{"compound": "NaGaSeTe", "space_group": "P-6m2", "system": "on the lattice of InGaSeTe", "method": "DFT-LDA", "N(E) within ~0.2 eV of EF [states/eV per atom]": 0.823}
{"compound": "Ti2Nb3N5", "space_group": "R-3m", "method": "MACE-MPA-0 (machine-learned potential)", "elastic constant C44 [GPa]": 180.6, "ν (Hill average)": 0.319, "longitudinal sound velocity vl (polycrystalline) [km/s]": 7.980, "polycrystalline transverse sound velocity [km/s]": 4.114, "θD^el [K]": 629.3}
{"compound": "MgGeN2", "space_group": "P3m1", "system": "(0001)-plane biaxial strain: +1%, cell clamped out of plane", "method": "DFT (PBE)", "mean distance to the closest neighbouring atom [Å]": 1.903, "smallest first-neighbour distance of nitrogen [Å]": 1.779, "distance from nitrogen to the furthest atom in its first coordination sphere [Å]": 2.180}
{"compound": "lautite (CuAsS)", "space_group": "Pnma", "system": "+2.25% (001) biaxial strain", "method": "DFT (PBEsol)", "distance from sulfur to the furthest atom in its first coordination sphere [Å]": 2.292, "relative change in the (001) interplanar spacing [%]": -2.749}
{"compound": "FeZn13", "space_group": "C2/m", "system": "-1% biaxial strain in the (001) plane", "method": "DFT-LDA", "N(E) within ~0.4 eV of EF [states/eV per atom]": 0.308, "DOS spin polarization near EF [%]": -6.94, "maximum site-projected spin moment [μ_B]": 0.345}
{"compound": "CaAuAs", "space_group": "P6_3/mmc", "system": "(10-10)-plane biaxial strain: +2%, cell clamped out of plane", "method": "PW91", "calculated electronic band gap [eV]": 0.00}
{"compound": "In2Ga2Se3Te", "space_group": "P3m1", "method": "PET-OMat-S+D3(BJ) (machine-learned potential)", "bulk modulus [GPa]": 28}
{"compound": "MgSiCSe", "space_group": "R3m", "method": "DFT-LDA", "remark": "doubtful: the gap is so narrow that the bands may be inverted", "hole effective mass (harmonic mean over directions) [m_0]": 0.452}
{"compound": "TaNbV2N4", "space_group": "Pm", "method": "PET-OMat-S (machine-learned potential)", "lowest optical-branch frequency at the BZ center (negative for an imaginary mode) [cm⁻¹]": 143.1}
{"compound": "Na2TaNbO6", "space_group": "Pmm2", "method": "DFT (PBE)", "calculated minimum direct band gap [eV]": 2.241}
{"compound": "SnGe3Se3Te", "space_group": "Pm", "system": "uniaxially strained by +1.5% along [010]", "method": "DFT-LDA", "calculated electronic band gap [eV]": 0.47}
{"compound": "HfRuNiSi2", "space_group": "I-4m2", "method": "DFT (PBEsol)", "formation energy [eV per atom]": -0.78}
{"compound": "NbMo", "space_group": "Cmmm", "system": "P = 8 GPa", "method": "MACE-MPA-0 (machine-learned potential)", "remark": "without LO-TO splitting", "highest Γ-point phonon frequency [cm⁻¹]": 253}
{"compound": "Mo2Se3Te", "space_group": "Imm2", "system": "+1.5% (010) biaxial strain", "method": "DFT-LDA", "CBM effective mass [m_0]": 0.69}
{"compound": "Ag3CuAu2Sn2", "space_group": "Pm", "method": "DFT-LDA", "remark": "doubtful: it includes the strain energy of another functional's geometry", "formation energy [eV per atom]": -0.05}
{"compound": "HfSiO4", "space_group": "P-6m2", "system": "+2% biaxial strain in the (10-10) plane, other dimensions held", "method": "DFT (r2SCAN)", "calculated electronic band gap [eV]": 5.24, "experiment": "unstrained HfSiO4 (amorphous): band gap 6.0 eV"}